* Li3FeRhO5 (space group P-1, triclinic): r2SCAN+U shifted to the HSE06 gap real part of the refractive index at 589 nm with the electric field 39° off the b axis 1.67, 589 nm refractive index along an indicatrix axis inclined at 39° to a 2.24, n (λ = 589 nm, E at 44° to c) 2.44
* HgFeCl2 (space group C2/m, monoclinic): r2SCAN+U+rVV10 shifted to the HSE06 gap refractive index at 589 nm nearly normal to the ab plane 2.12, 589 nm refractive index along an indicatrix axis inclined at 3° to a 2.71, n (E ∥ b, λ = 589 nm) 2.83
* Bi2Cu2HfO4Se2 (space group I4/mmm, tetragonal): r2SCAN shifted to the HSE06 gap + spin-orbit coupling ordinary refractive index at 589 nm 3.81, c-axis refractive index at 589 nm 3.85
* CdCo2F6 (space group P-31m, trigonal): r2SCAN+U shifted to the HSE06 gap ordinary refractive index at 589 nm 1.57, c-axis refractive index at 589 nm 1.54
* K3UCl7 (space group Cm, monoclinic): r2SCAN+U shifted to the HSE06 gap refractive index along the a axis at 589 nm 1.65, refractive index at 589 nm normal to the ab plane 1.68, n (E ∥ b, λ = 589 nm) 1.68
* Na2PuSbS4 (space group P2/m, monoclinic): r2SCAN shifted to the HSE06 gap refractive index at 589 nm normal to the ab plane 2.53, refractive index along the a axis at 589 nm 2.86, n (E ∥ b, λ = 589 nm) 2.90
* La2Ti2O7 (space group P21): r2SCAN shifted to the HSE06 gap refractive index at 589 nm normal to the ab plane 2.20, refractive index along the a axis at 589 nm 2.25, n (E ∥ b, λ = 589 nm) 2.26
* Rb3Bi2Br3Cl6 (space group P321, trigonal): r2SCAN shifted to the HSE06 gap + spin-orbit coupling ordinary refractive index at 589 nm 2.10, c-axis refractive index at 589 nm 2.14
* C9H18N4O6 (space group P1): r2SCAN+rVV10 shifted to the HSE06 gap real part of the refractive index at 589 nm with the electric field 19° off the b axis 1.51, 589 nm refractive index along an indicatrix axis inclined at 32° to a 1.64, n (λ = 589 nm, E at 34° to c) 1.67
* CaB2S4 (space group R-3, rhombohedral): r2SCAN shifted to the HSE06 gap ordinary refractive index at 589 nm 2.41, c-axis refractive index at 589 nm 1.97
* Cs2CuP (space group Cmcm): r2SCAN+rVV10 shifted to the HSE06 gap refractive index along the a axis at 589 nm 2.62, n (E ∥ b, λ = 589 nm) 3.14, c-axis refractive index at 589 nm 3.46
* PN2H (space group P2/c): r2SCAN shifted to the HSE06 gap refractive index at 589 nm normal to the ab plane 1.88, n (E ∥ b, λ = 589 nm) 1.90, refractive index along the a axis at 589 nm 1.93